Relaxed structures from a DFT study of these cases, among others:
- the reaction HF(g) → HF(surface, split or whole) on initially bare tetragonal SrTiO3(001), SrO-ended, after adsorbing 0.8 HF per nm²
- the reaction HF(g) → HF(surface, split or whole) on initially bare tetragonal SrTiO3(001), SrO-ended, after adsorbing 2.5 HF per nm²
- the removal of one surface atom as SrF2(g) on initially bare tetragonal SrTiO3(001), SrO-ended, after adsorbing 2.5 HF per nm²
- the removal of one surface atom as H2O(g) on initially bare tetragonal SrTiO3(001), SrO-ended, after adsorbing 2.5 HF per nm²
- the reaction HF(g) → HF(surface, split or whole) on initially bare tetragonal SrTiO3(001), SrO-ended, after adsorbing 5.0 HF per nm²
- the removal of one surface atom as SrF2(g) on initially bare tetragonal SrTiO3(001), SrO-ended, after adsorbing 5.0 HF per nm²
- the removal of one surface atom as H2O(g) on initially bare tetragonal SrTiO3(001), SrO-ended, after adsorbing 5.0 HF per nm²
- the reaction HF(g) → HF(surface, split or whole) on initially bare tetragonal SrTiO3(001), SrO-ended, after adsorbing 7.4 HF per nm²

They can include metastable forms and reference structures, such as a clean host or a free molecule. Learned potentials proposed many of the starting structures, and made any amorphous part.

The surface at one coverage (FHO56Sr24Ti16), relaxed in r2SCAN+rVV10 with the first 40 atoms held:
98
Lattice="11.0046 0 0 0 11.0046 0 0 0 27" pbc="T T F"
O 5.495 0.001 2
O 10.998 0.001 2
O 2.754 2.752 2
O 8.257 2.752 2
O 5.495 5.503 2
O 10.998 5.503 2
O 2.754 8.255 2
O 8.257 8.255 2
Sr 2.751 0.003 2.193
Sr 8.253 0.003 2.193
Sr 5.499 2.754 2.193
Sr 11.001 2.754 2.193
Sr 2.751 5.505 2.193
Sr 8.253 5.505 2.193
Sr 5.499 8.256 2.193
Sr 11.001 8.256 2.193
Ti 5.501 0.002 3.918
Ti 11.003 0.002 3.918
O 1.31 1.441 3.95
O 6.812 1.441 3.95
Ti 2.749 2.753 3.918
Ti 8.252 2.753 3.918
Ti 5.501 5.505 3.918
Ti 11.003 5.505 3.918
O 1.31 6.943 3.95
O 6.812 6.943 3.95
Ti 2.749 8.256 3.918
Ti 8.252 8.256 3.918
O 4.061 1.313 3.957
O 9.564 1.313 3.957
O 4.188 4.064 3.958
O 9.69 4.064 3.958
O 1.437 4.192 3.951
O 6.939 4.192 3.951
O 4.061 6.816 3.957
O 9.564 6.816 3.957
O 4.188 9.567 3.958
O 9.69 9.567 3.958
O 1.437 9.694 3.951
O 6.939 9.694 3.951
Sr 2.807 0.009 5.928
O 5.503 0.013 5.912
O 2.726 2.724 5.919
Sr 5.485 2.747 5.918
O 8.303 2.7 5.924
Sr 10.999 2.8 5.937
Sr 2.753 5.499 5.918
O 5.481 5.526 5.889
Sr 8.252 5.514 5.926
O 11.002 5.505 5.913
Sr 11 8.197 5.921
O 2.745 8.253 5.904
Sr 5.511 8.255 5.918
O 8.283 8.28 5.919
Sr 8.203 11 5.932
O 10.959 0.042 5.969
O 6.784 4.063 7.76
O 4.195 6.949 7.849
O 1.29 9.549 7.841
Ti 0.013 10.998 7.817
Ti 5.521 0.01 7.937
O 1.44 1.277 7.946
O 6.963 1.294 7.889
O 4.199 1.447 7.891
Ti 2.732 2.752 7.947
Ti 8.242 2.77 7.939
O 1.294 4.05 7.879
O 4.044 4.199 7.854
O 9.558 4.197 7.874
Ti 5.508 5.505 7.875
Ti 11.002 5.496 7.929
O 1.445 6.799 7.875
O 6.946 6.812 7.85
O 9.7 6.953 7.885
Ti 2.762 8.253 7.901
O 6.797 9.55 7.861
O 4.056 9.702 7.868
Ti 8.258 8.28 7.952
O 9.563 9.73 7.979
O 9.73 1.425 8.111
Sr 5.492 2.814 9.639
Sr 2.775 5.508 9.634
Sr 8.216 5.524 9.649
Sr 5.509 8.239 9.635
Sr 0.048 8.198 9.66
Sr 2.814 10.976 9.669
Sr 8.227 0.097 9.792
O 2.768 2.796 9.84
Sr 10.944 2.828 9.805
O 8.062 2.94 9.781
O 0.002 5.494 9.841
O 5.508 5.493 9.798
O 2.775 8.229 9.808
O 8.199 8.216 9.839
O 5.514 10.985 9.839
O 0.328 10.68 10.009
H 10.829 0.199 10.672
F 9.809 1.231 11.312

The surface at one coverage (F3H3O56Sr24Ti16), relaxed in r2SCAN+rVV10 with the first 40 atoms held:
102
Lattice="11.0046 0 0 0 11.0046 0 0 0 27" pbc="T T F"
O 5.495 0.001 2
O 10.998 0.001 2
O 2.754 2.752 2
O 8.257 2.752 2
O 5.495 5.503 2
O 10.998 5.503 2
O 2.754 8.255 2
O 8.257 8.255 2
Sr 2.751 0.003 2.193
Sr 8.253 0.003 2.193
Sr 5.499 2.754 2.193
Sr 11.001 2.754 2.193
Sr 2.751 5.505 2.193
Sr 8.253 5.505 2.193
Sr 5.499 8.256 2.193
Sr 11.001 8.256 2.193
Ti 5.501 0.002 3.918
Ti 11.003 0.002 3.918
O 1.31 1.441 3.95
O 6.812 1.441 3.95
Ti 2.749 2.753 3.918
Ti 8.252 2.753 3.918
Ti 5.501 5.505 3.918
Ti 11.003 5.505 3.918
O 1.31 6.943 3.95
O 6.812 6.943 3.95
Ti 2.749 8.256 3.918
Ti 8.252 8.256 3.918
O 4.061 1.313 3.957
O 9.564 1.313 3.957
O 4.188 4.064 3.958
O 9.69 4.064 3.958
O 1.437 4.192 3.951
O 6.939 4.192 3.951
O 4.061 6.816 3.957
O 9.564 6.816 3.957
O 4.188 9.567 3.958
O 9.69 9.567 3.958
O 1.437 9.694 3.951
O 6.939 9.694 3.951
Sr 2.76 0.037 5.929
Sr 8.236 0.024 5.932
Sr 5.511 2.707 5.94
Sr 10.996 2.713 5.925
O 2.782 2.787 5.903
O 8.232 2.818 5.896
O 5.493 5.463 5.946
Sr 8.26 5.492 5.929
O 8.296 8.207 5.904
Sr 5.534 8.306 5.923
O 0.039 10.941 5.896
O 5.451 10.996 5.893
Sr 2.757 5.443 5.964
O 10.982 5.558 5.963
O 2.708 8.267 5.974
Sr 10.952 8.309 5.969
O 1.459 1.232 7.798
O 6.954 1.297 7.816
O 9.703 1.481 7.757
O 1.267 4.005 7.819
Ti 0.025 5.52 7.841
Ti 5.518 5.533 7.817
O 7.019 6.773 7.847
O 4.284 6.99 7.839
O 6.766 9.553 7.776
O 9.535 9.722 7.809
Ti 5.465 0.017 7.928
Ti 10.964 0.018 7.917
O 4.217 1.483 7.854
Ti 8.224 2.789 7.941
O 6.759 4.045 7.933
O 9.542 4.255 7.929
O 1.54 6.707 7.93
Ti 2.725 8.225 7.853
Ti 8.245 8.29 7.936
Ti 2.72 2.727 7.95
O 3.995 9.716 7.953
O 4.066 4.248 8.061
O 9.795 6.973 8.098
O 1.288 9.46 8.101
Sr 8.194 0.069 9.641
Sr 10.961 2.693 9.664
Sr 5.545 8.328 9.678
Sr 2.633 0.016 9.776
O 5.546 0.037 9.81
O 10.809 0.133 9.77
O 2.586 2.584 9.776
Sr 5.448 2.699 9.766
O 8.259 2.682 9.808
Sr 8.31 5.615 9.787
O 8.138 8.47 9.776
Sr 2.774 5.359 9.877
O 5.805 5.821 9.95
O 0.265 5.164 9.971
O 3.062 7.916 9.967
Sr 10.791 8.501 10.028
H 5.345 5.296 10.645
H 10.822 5.723 10.65
H 2.548 8.423 10.635
F 4.413 4.222 11.322
F 1.603 9.494 11.33
F 9.823 6.699 11.352

The surface at one coverage (F6H6O56Sr24Ti16), relaxed in r2SCAN+rVV10 with the first 40 atoms held:
108
Lattice="11.0046 0 0 0 11.0046 0 0 0 27" pbc="T T F"
O 5.495 0.001 2
O 10.998 0.001 2
O 2.754 2.752 2
O 8.257 2.752 2
O 5.495 5.503 2
O 10.998 5.503 2
O 2.754 8.255 2
O 8.257 8.255 2
Sr 2.751 0.003 2.193
Sr 8.253 0.003 2.193
Sr 5.499 2.754 2.193
Sr 11.001 2.754 2.193
Sr 2.751 5.505 2.193
Sr 8.253 5.505 2.193
Sr 5.499 8.256 2.193
Sr 11.001 8.256 2.193
Ti 5.501 0.002 3.918
Ti 11.003 0.002 3.918
O 1.31 1.441 3.95
O 6.812 1.441 3.95
Ti 2.749 2.753 3.918
Ti 8.252 2.753 3.918
Ti 5.501 5.505 3.918
Ti 11.003 5.505 3.918
O 1.31 6.943 3.95
O 6.812 6.943 3.95
Ti 2.749 8.256 3.918
Ti 8.252 8.256 3.918
O 4.061 1.313 3.957
O 9.564 1.313 3.957
O 4.188 4.064 3.958
O 9.69 4.064 3.958
O 1.437 4.192 3.951
O 6.939 4.192 3.951
O 4.061 6.816 3.957
O 9.564 6.816 3.957
O 4.188 9.567 3.958
O 9.69 9.567 3.958
O 1.437 9.694 3.951
O 6.939 9.694 3.951
O 5.53 0.037 5.914
O 10.98 0.039 5.915
O 0.043 5.441 5.937
O 5.458 5.433 5.941
O 2.744 8.232 5.877
O 8.245 8.271 5.871
Sr 5.514 2.747 5.969
O 8.245 2.728 5.959
Sr 11 2.751 5.979
O 2.744 2.872 5.97
Sr 2.75 5.554 5.962
Sr 8.254 5.556 5.967
Sr 5.504 8.248 5.961
Sr 10.998 8.249 5.961
Sr 2.751 10.94 5.96
Sr 8.252 10.951 5.973
O 1.414 1.363 7.812
O 4.153 1.425 7.81
Ti 5.519 5.503 7.838
Ti 10.983 5.505 7.837
O 6.896 6.834 7.81
O 4.154 6.881 7.848
O 9.65 6.895 7.801
O 1.357 9.621 7.81
O 6.801 9.588 7.818
O 9.65 9.646 7.822
O 4.092 9.67 7.803
Ti 5.535 10.985 7.821
Ti 10.978 10.987 7.821
O 6.876 1.376 7.939
O 9.694 1.442 7.933
Ti 2.755 2.728 7.854
Ti 8.261 2.7 7.869
O 6.833 4.099 7.902
O 9.591 4.171 7.876
O 1.391 6.832 7.854
Ti 2.751 8.221 7.939
Ti 8.254 8.315 7.969
O 1.335 4.112 8.103
O 4.091 4.163 8.112
Sr 8.25 5.59 9.691
Sr 2.748 10.88 9.684
Sr 2.733 5.533 9.844
O 2.75 8.235 9.784
O 8.247 8.206 9.768
Sr 5.514 8.305 9.819
Sr 10.984 8.31 9.815
O 0.284 10.904 9.839
O 5.212 10.898 9.835
O 2.716 2.323 9.944
Sr 0.002 2.639 9.893
Sr 5.545 2.644 9.851
O 8.256 3.059 9.923
O 5.726 5.778 9.933
O 10.762 5.79 9.918
H 5.84 0.205 10.531
H 10.65 0.201 10.529
H 8.273 2.309 10.543
H 0.218 5.247 10.602
H 5.261 5.23 10.604
H 2.836 2.941 10.68
F 1.211 4.243 11.242
F 4.243 4.176 11.21
F 6.797 1.134 11.334
F 9.687 1.135 11.334
Sr 8.243 10.178 11.586
F 6.267 9.001 11.884
F 10.226 9.01 11.877

The surface at one coverage (F9H9O56Sr24Ti16), relaxed in r2SCAN+rVV10 with the first 40 atoms held:
114
Lattice="11.0046 0 0 0 11.0046 0 0 0 27" pbc="T T F"
O 5.495 0.001 2
O 10.998 0.001 2
O 2.754 2.752 2
O 8.257 2.752 2
O 5.495 5.503 2
O 10.998 5.503 2
O 2.754 8.255 2
O 8.257 8.255 2
Sr 2.751 0.003 2.193
Sr 8.253 0.003 2.193
Sr 5.499 2.754 2.193
Sr 11.001 2.754 2.193
Sr 2.751 5.505 2.193
Sr 8.253 5.505 2.193
Sr 5.499 8.256 2.193
Sr 11.001 8.256 2.193
Ti 5.501 0.002 3.918
Ti 11.003 0.002 3.918
O 1.31 1.441 3.95
O 6.812 1.441 3.95
Ti 2.749 2.753 3.918
Ti 8.252 2.753 3.918
Ti 5.501 5.505 3.918
Ti 11.003 5.505 3.918
O 1.31 6.943 3.95
O 6.812 6.943 3.95
Ti 2.749 8.256 3.918
Ti 8.252 8.256 3.918
O 4.061 1.313 3.957
O 9.564 1.313 3.957
O 4.188 4.064 3.958
O 9.69 4.064 3.958
O 1.437 4.192 3.951
O 6.939 4.192 3.951
O 4.061 6.816 3.957
O 9.564 6.816 3.957
O 4.188 9.567 3.958
O 9.69 9.567 3.958
O 1.437 9.694 3.951
O 6.939 9.694 3.951
O 5.42 0 5.93
O 2.816 2.732 5.938
O 8.251 2.788 5.93
O 5.503 5.444 5.877
O 10.917 5.485 5.935
O 2.734 8.337 5.894
O 8.334 8.281 5.933
O 0.007 10.948 5.95
Sr 8.28 0.012 5.976
Sr 5.518 2.837 5.983
Sr 10.973 2.769 5.976
Sr 8.209 5.487 5.981
Sr 2.816 5.564 5.978
Sr 5.445 8.194 5.973
Sr 0.067 8.263 5.984
Sr 2.735 10.935 5.982
O 4.146 6.884 7.726
O 6.919 6.888 7.748
Ti 5.521 0.004 7.771
O 6.886 1.331 7.803
O 9.644 1.389 7.813
Ti 2.749 2.777 7.78
O 1.356 4.099 7.789
Ti -0.001 5.548 7.836
O 1.373 6.858 7.756
Ti 8.262 8.211 7.798
O 6.856 9.62 7.829
Ti 11.001 0.011 7.859
O 1.402 1.346 7.854
Ti 8.231 2.807 7.862
O 6.828 4.068 7.904
O 4.143 1.399 8.04
O 4.086 4.118 8.022
O 9.619 4.102 7.956
Ti 5.565 5.56 8.027
O 9.681 6.921 7.968
Ti 2.783 8.216 8.013
O 9.609 9.646 7.986
O 4.109 9.674 8.016
O 1.336 9.637 8.052
Sr 8.252 10.94 9.748
Sr 2.774 0.099 9.84
F 2.412 2.779 9.846
Sr 10.908 2.874 9.773
O 5.479 5.77 9.796
O 2.798 7.947 9.792
F 8.057 8.338 9.803
F 5.722 10.989 9.838
O 10.792 0.322 9.946
O 8.097 2.408 9.863
Sr 2.888 5.435 9.855
O 0.392 5.458 9.868
Sr 5.539 2.707 9.965
Sr 0.151 8.191 9.967
Sr 5.395 8.356 10.025
H 8.422 3.035 10.555
H 10.73 5.636 10.563
H 0.256 10.83 10.656
Sr 7.787 5.817 11.143
F 9.442 4.028 11.265
F 9.869 6.917 11.437
F 1.299 9.856 11.355
F 4.071 1.407 11.468
F 6.462 3.944 11.803
O 3.889 4.098 11.784
O 4.067 9.789 11.765
H 3.693 3.155 11.948
F 6.573 7.681 11.98
O 7.74 9.981 12.048
H 4.242 10.725 12.002
H 4.832 4.213 12.055
H 7.381 9.052 12.116
H 3.172 9.573 12.075
H 7.508 10.405 12.878

The surface at one coverage (F12H12O56Sr24Ti16), relaxed in r2SCAN+rVV10 with the first 40 atoms held:
120
Lattice="11.0046 0 0 0 11.0046 0 0 0 27" pbc="T T F"
O 5.495 0.001 2
O 10.998 0.001 2
O 2.754 2.752 2
O 8.257 2.752 2
O 5.495 5.503 2
O 10.998 5.503 2
O 2.754 8.255 2
O 8.257 8.255 2
Sr 2.751 0.003 2.193
Sr 8.253 0.003 2.193
Sr 5.499 2.754 2.193
Sr 11.001 2.754 2.193
Sr 2.751 5.505 2.193
Sr 8.253 5.505 2.193
Sr 5.499 8.256 2.193
Sr 11.001 8.256 2.193
Ti 5.501 0.002 3.918
Ti 11.003 0.002 3.918
O 1.31 1.441 3.95
O 6.812 1.441 3.95
Ti 2.749 2.753 3.918
Ti 8.252 2.753 3.918
Ti 5.501 5.505 3.918
Ti 11.003 5.505 3.918
O 1.31 6.943 3.95
O 6.812 6.943 3.95
Ti 2.749 8.256 3.918
Ti 8.252 8.256 3.918
O 4.061 1.313 3.957
O 9.564 1.313 3.957
O 4.188 4.064 3.958
O 9.69 4.064 3.958
O 1.437 4.192 3.951
O 6.939 4.192 3.951
O 4.061 6.816 3.957
O 9.564 6.816 3.957
O 4.188 9.567 3.958
O 9.69 9.567 3.958
O 1.437 9.694 3.951
O 6.939 9.694 3.951
O 0.073 0.021 5.944
O 5.49 0.011 5.884
O 2.715 2.678 5.923
O 8.216 2.767 5.927
O 10.997 5.527 5.886
O 8.212 8.153 5.937
O 2.726 8.275 5.934
Sr 2.813 0.01 5.982
Sr 8.186 0.014 5.974
Sr 5.5 2.703 6.008
Sr 0.004 2.816 6.004
Sr 2.677 5.517 5.983
O 5.607 5.536 5.955
Sr 8.305 5.529 5.963
Sr 10.995 8.196 6.018
Sr 5.497 8.314 5.981
O 4.067 4.167 7.731
O 9.556 9.681 7.723
Ti 0.009 0.049 7.806
Ti 2.765 2.782 7.797
Ti 8.258 2.783 7.797
O 1.37 4.074 7.849
O 9.526 4.195 7.8
Ti 5.501 5.537 7.816
O 4.176 6.921 7.833
Ti 2.73 8.254 7.806
Ti 8.27 8.306 7.816
O 6.816 9.54 7.789
O 4.168 1.42 7.929
O 6.959 1.351 7.877
O 9.659 1.402 7.886
O 1.422 6.827 7.895
Ti 5.525 0.007 8.009
O 1.446 1.283 7.979
O 6.805 4.07 8.025
Ti 10.984 5.464 8.023
O 9.636 6.954 7.991
O 1.325 9.547 7.994
O 4.049 9.654 7.951
O 6.901 6.822 8.127
F 8.282 2.785 9.825
F 2.976 2.891 9.812
F 5.098 5.377 9.842
O 10.991 5.44 9.793
F 2.817 8.028 9.83
F 10.821 10.743 9.791
O 5.686 10.963 9.774
Sr 2.751 0.056 9.861
Sr 8.33 0.164 9.895
Sr 2.614 5.423 9.883
Sr 8.304 5.466 9.908
F 8.33 8.669 9.853
Sr 5.445 8.375 10.01
Sr 5.568 2.669 10.088
Sr 0.055 8.149 10.08
Sr 10.95 2.966 11.09
F 6.807 6.941 11.376
F 1.551 1.22 11.619
F 4.006 9.683 11.578
F 9.482 1.204 11.76
O 6.616 4.326 11.766
H 6.445 5.288 11.848
O 9.41 7.146 11.794
O 1.4 9.583 11.798
O 4.194 1.338 11.879
O 7.036 1.452 11.902
F 1.724 4.345 11.864
O 1.377 6.796 11.906
H 8.444 7.298 11.877
H 2.369 9.472 11.948
H 4.316 0.369 11.988
F 9.263 4.458 11.962
H 1.199 10.517 12.017
H 3.257 1.52 12.102
H 8.005 1.515 12.138
H 7.489 4.171 12.18
H 1.362 5.834 12.168
H 9.581 6.273 12.196
H 6.523 1.23 12.682
H 1.621 7.331 12.665

The surface at one coverage (F18H18O56Sr24Ti16), relaxed in r2SCAN+rVV10 with the first 40 atoms held:
132
Lattice="11.0046 0 0 0 11.0046 0 0 0 27" pbc="T T F"
O 5.495 0.001 2
O 10.998 0.001 2
O 2.754 2.752 2
O 8.257 2.752 2
O 5.495 5.503 2
O 10.998 5.503 2
O 2.754 8.255 2
O 8.257 8.255 2
Sr 2.751 0.003 2.193
Sr 8.253 0.003 2.193
Sr 5.499 2.754 2.193
Sr 11.001 2.754 2.193
Sr 2.751 5.505 2.193
Sr 8.253 5.505 2.193
Sr 5.499 8.256 2.193
Sr 11.001 8.256 2.193
Ti 5.501 0.002 3.918
Ti 11.003 0.002 3.918
O 1.31 1.441 3.95
O 6.812 1.441 3.95
Ti 2.749 2.753 3.918
Ti 8.252 2.753 3.918
Ti 5.501 5.505 3.918
Ti 11.003 5.505 3.918
O 1.31 6.943 3.95
O 6.812 6.943 3.95
Ti 2.749 8.256 3.918
Ti 8.252 8.256 3.918
O 4.061 1.313 3.957
O 9.564 1.313 3.957
O 4.188 4.064 3.958
O 9.69 4.064 3.958
O 1.437 4.192 3.951
O 6.939 4.192 3.951
O 4.061 6.816 3.957
O 9.564 6.816 3.957
O 4.188 9.567 3.958
O 9.69 9.567 3.958
O 1.437 9.694 3.951
O 6.939 9.694 3.951
O 8.281 2.687 5.913
O 2.689 2.834 5.921
O 0.096 5.462 5.923
O 5.464 5.537 5.894
Sr 8.229 5.464 5.944
O 2.728 8.278 5.947
O 8.257 8.338 5.928
O 5.52 10.964 5.927
Sr 8.283 0 6.028
O 10.951 0.003 5.973
Sr 5.552 2.714 5.961
Sr 10.988 2.765 5.959
Sr 2.751 5.482 6.002
Sr 5.437 8.225 5.989
Sr 0.02 8.295 6.008
Sr 2.795 10.931 5.996
O 6.917 4.183 7.633
O 9.589 6.902 7.641
O 4.053 1.306 7.702
O 9.679 4.12 7.729
O 6.804 1.451 7.838
O 1.306 1.559 7.797
Ti 2.89 2.693 7.796
O 4.217 4.043 7.784
Ti 5.536 5.357 7.813
Ti 10.863 5.54 7.803
O 4.03 6.811 7.843
O 6.789 6.933 7.772
Ti 8.132 8.149 7.799
Ti 5.584 10.965 7.833
Ti 0.146 0.124 7.87
Ti 8.268 2.699 7.852
O 1.221 7.051 7.898
Ti 2.752 8.108 7.876
O 4.157 9.612 7.941
O 6.94 9.679 7.857
O 1.413 9.789 7.904
O 9.558 1.38 7.97
O 1.529 4.349 8.069
O 9.653 9.637 8.11
H 1.952 4.772 8.886
H 9.217 10.035 8.919
H 4.946 8.795 9.143
H 6.011 7.71 9.302
H 0.533 2.755 9.379
F 5.331 0.187 9.809
F 2.983 2.498 9.771
F 8.013 3.065 9.807
F 5.784 5.267 9.792
F 10.587 5.645 9.784
F 8.329 7.835 9.77
O 5.439 8.287 9.842
F 0.323 0.198 9.866
F 2.606 8.326 9.867
H 10.91 3.958 10.108
Sr 10.911 8.243 10.084
Sr 2.844 10.854 10.103
O 0.204 3.037 10.251
F 2.463 5.248 10.256
F 8.951 10.226 10.439
Sr 5.55 2.561 10.703
Sr 8.257 5.613 10.981
Sr 9.44 1.436 11.166
Sr 4.17 6.59 11.223
Sr 6.912 9.528 11.484
F 7.112 1 11.728
O 1.242 9.602 11.849
F 3.62 1.4 11.939
Sr 2.145 3.521 11.931
F 6.554 7.067 11.941
F 9.95 7.078 11.977
F 4.356 4.307 12.126
O 4.398 9.898 12.214
F 9.334 3.711 12.289
O 6.869 3.946 12.422
H 1.758 8.979 12.414
H 0.631 10.163 12.398
H 4.158 10.795 12.523
H 0.345 6.101 12.67
H 3.839 9.23 12.681
H 7.732 3.696 12.818
F 2.918 7.856 12.848
F 10.49 0.153 12.926
O 1.209 5.734 12.939
H 9.197 8.349 12.969
H 6.221 4.237 13.072
H 1.763 6.523 13.104
O 8.709 9.154 13.23
H 10.608 3.064 13.304
H 9.382 9.865 13.259
O 0.413 2.532 13.445
H 0.119 1.595 13.496
